Computed values

Q: What does band alignment (HSE06, as a correction to r2SCAN+rVV10) give for the (11-1) Be2Ge2AsP3 surface in C2?
A: The limiting overpotential available for splitting neutral water on the most stable crystal face at the HSE06 level is -0.13 eV.